DFT results

Task: estimate the r²SCAN result for CoPt2Si6 [Immm] (remark: doubtful: it includes the strain energy of another functional's geometry).
Answer: E_f -0.45 eV atom⁻¹

Task: estimate the SevenNet-0 (machine-learned potential) result for MgZnGe2O6 [Cm].
Answer: E_f -1.70 eV atom⁻¹

Task: estimate the rev-vdW-DF2 result for MnFeCl4 [C2/m].
Answer: E_f -0.98 eV atom⁻¹

Q: What does SevenNet-0 (machine-learned potential) give for ordered Ba0.5Sr0.25Ca0.25ZrO3 [I4/mmm]?
A: The E_f is -3.21 eV atom⁻¹.

Task: estimate the GGA-PBE result for an ultrathin sheet of ordered In0.75Ga0.25Te0.5Se0.25S0.25.
Answer: E_f -0.43 eV atom⁻¹

Q: What does r2SCAN+D3(BJ)-ATM give for B1 HfN?
A: The E_f is -1.93 eV atom⁻¹.
Measurements on it find a formation enthalpy of -369.3 kJ/mol (298 K).

Q: What does GGA-PBE give for YSc4In2N7 [Cm] (remark: doubtful: it includes the strain energy of another functional's geometry)?
A: The E_f is -1.22 eV atom⁻¹.

Q: What does GGA-PBEsol give for ordered CsPbBr0.25Cl2.75 [Pm]?
A: The E_f is -1.55 eV atom⁻¹.